Simulation summary

Q: What does DFT-HSE06 give for trigonal Sn5Ge2Si5 (P3m1, No. 156)?
A: The density of states within about 0.4 eV of the Fermi level is 0.036 states/eV per atom.

Task: estimate the DFT-HSE06 result for the (110) facet of tetragonal ScHfRuCo (P4mm, No. 99) (8.9 Å film) (remark: doubtful).
Answer: work function 4.25 eV

Q: What does DFT-PBEsol give for the point defect Lu_La in rhombohedral LiLa2FeO6 (R-3, No. 148) (25% Lu) (remark: not the ground state)?
A: The calculated widest gap near the Fermi level is 0.622 eV and the calculated gap between filled and empty levels is 0.622 eV.

Q: What does BEEF-vdW give for the neutral point defect Zr_Pd in cubic Zr6PtPd (Pm-3, No. 200) (32-atom cell, from the pure elements) (remark: doubtful: it includes the strain energy of another functional's geometry)?
A: The formation energy is 1.85 eV.

Q: What does DFT-r2SCAN give for a neutral Ni-on-La antisite in La2NiTiO6 (R-3) (30-atom cell) (remark: not the ground state)?
A: The mean outward shift of the defect site's first shell of neighbours is -0.266 Å and the largest shift of a host atom is 0.271 Å.

Task: estimate the rev-vdW-DF2 result for the neutral point defect v_Al (site 1 of 2) in trigonal La3Al4Si6 (P-3m1, No. 164) (52-atom cell).
Answer: density of states within about 0.4 eV of the Fermi level 0.294 states/eV per atom

Task: estimate the DFT-PBEsol result for the (110) facet of tetragonal Ru4CoAl5 (P4/mmm, No. 123) (8.3 Å film).
Answer: calculated band gap 0.00 eV

Q: What does DFT-r2SCAN give for the point defect Sb_S (site 3 of 3) in monoclinic CsAgTeS3 (P21/c, No. 14) (1 in 12)?
A: The calculated widest gap near the Fermi level is 1.061 eV and the calculated gap between filled and empty levels is 0.072 eV.
Measurements on undoped CsAgTeS3 (β-KAgTeS3 type) find a band gap of 2.4 eV.

Task: estimate the DFT-PBEsol result for the point defect Cu_Mg in cubic Ca4MgAu (F-43m, No. 216) (1 in 4).
Answer: density of states within about 0.4 eV of the Fermi level 0.920 states/eV per atom

Q: What does revTPSS give for the (10-10) facet of hexagonal K2HfH6 (P-62m, No. 189) (10.9 Å film)?
A: The electron affinity is 0.59 eV.

Task: estimate the DFT-HSE06 result for the (001) facet of cubic TaGe (P213, No. 198) (7.6 Å film).
Answer: calculated band gap 0.00 eV

Q: What does PET-OMat-S (machine-learned potential) give for the point defect Cd_Ca in monoclinic Ca2YAu2AgIn3 (Cm, No. 8) (1 in 6)?
A: The substitution energy is 1.45 eV.

Task: estimate the DFT (LDA) result for rhombohedral Bi2AsS (R-3m, No. 166) (remark: without LO-TO splitting).
Answer: highest zone-center phonon 177 cm⁻¹

Task: estimate the DFT-r2SCAN result for orthorhombic SrFe2ZrO6 (Pmn21, No. 31) (remark: not the ground state; doubtful: it includes the strain energy of another functional's geometry).
Answer: formation energy -2.51 eV per atom

Task: estimate the rev-vdW-DF2 result for the (10-10) facet of trigonal Nb6CN2 (P-31m, No. 162) (18.4 Å film).
Answer: density of states within about 0.2 eV of the Fermi level 0.565 states/eV per atom

Task: estimate the DFT (LDA) result for a nanosheet of 1T-palladium diselenide (P-3m1, No. 164) (1 layer).
Answer: electron affinity 5.01 eV
In the lab, PdSe2 (Pbca) shows an electron affinity of 4.35 eV (nanostructure, 10.5 nm thick nanosheet).

Q: What does DFT-HSE06 give for the point defect As_Sb in orthorhombic CaPtSb (Pnma, No. 62) (25% As)?
A: The density of states within about 0.4 eV of the Fermi level is 0.335 states/eV per atom.

Task: estimate the DFT-HSE06 result for tetragonal SrMg2Zn2 (I4/mmm, No. 139) (remark: doubtful: it includes the strain energy of another functional's geometry).
Answer: formation energy -0.15 eV per atom

Q: What does DFT-r2SCAN give for the point defect Bi_Sc in cubic Sc4C3 (I-43d, No. 220) (1 in 16)?
A: The substitution energy is 4.36 eV.

Task: estimate the DFT-r2SCAN result for the neutral point defect N_P (site 2 of 4) in rhombohedral Ga6AlN3P4 (R3m, No. 160) (56-atom cell).
Answer: mean outward shift of the defect site's first shell of neighbours -0.267 Å and largest shift of a host atom 0.358 Å

Task: estimate the DFT-PBEsol result for a neutral H interstitial in RuRh2 (P-3m1) (27-atom cell, Ru-rich).
Answer: formation energy 0.00 eV

Q: What does DFT-r2SCAN give for orthorhombic Mg5Rh6Bi (Cmmm, No. 65)?
A: The density of states within about 0.4 eV of the Fermi level is 0.353 states/eV per atom.

Q: What does optB88-vdW give for orthorhombic Ti5Tl3 (Cmmm, No. 65) (remark: doubtful: it includes the strain energy of another functional's geometry)?
A: The formation energy is 0.16 eV per atom.

Task: estimate the PBEsol+DMFT result for the (101) facet of tetragonal VNi8 (I4/mmm, No. 139) (9.4 Å film).
Answer: calculated band gap 0.00 eV

Q: What does DFT-HSE06 give for the (110) facet of tetragonal NbNi2Al3 (P4/mmm, No. 123) (8.1 Å film) (remark: doubtful: it includes the strain energy of another functional's geometry)?
A: The surface energy is 1.91 J/m².

Q: What does DFT-r2SCAN give for the (11-20) facet of rhombohedral PtPdSi4 (R-3m, No. 166) (6.1 Å film)?
A: The surface energy is 1.07 J/m².

Q: What does DFT-r2SCAN give for the point defect Cl_Se (site 2 of 4) in monoclinic Pb7Se4Te3 (Cm, No. 8) (1 in 12)?
A: The calculated widest gap near the Fermi level is 0.709 eV and the calculated gap between filled and empty levels is 0.000 eV.

Q: What does PBEsol+DMFT give for a neutral Co vacancy in HfCoAl2 (P4/mmm) (32-atom cell)?
A: The largest lasting moment of a d shell in the paramagnet is 0.342 μB and the largest instantaneous moment of a d shell is 1.364 μB.

Q: What does AM05 give for the point defect In_Ge in hexagonal Ti4C3Ge (P63/mmc, No. 194) (25% In)?
A: The density of states within about 0.4 eV of the Fermi level is 0.282 states/eV per atom.

Task: estimate the DFT-HSE06 result for the neutral point defect v_In (site 1 of 3) in monoclinic In6P5As (C2, No. 5) (36-atom cell, from the pure elements) (remark: doubtful: it includes the strain energy of another functional's geometry).
Answer: formation energy 5.55 eV

Task: estimate the r2SCAN+SOC result for the neutral point defect v_Ir in trigonal Zr3Ir2RhAl3 (P31m, No. 157) (27-atom cell).
Answer: density of states within about 0.4 eV of the Fermi level 0.561 states/eV per atom

Q: What does DFT-r2SCAN give for trigonal InGa4AlAs6 (P3, No. 143)?
A: The density is 5.087 g/cm³, the mean distance to the nearest neighbour is 2.467 Å, the lattice constant a is 7.011 Å, the lattice constant c is 6.673 Å and the mean distance from As to its 4 nearest neighbours is 2.488 Å.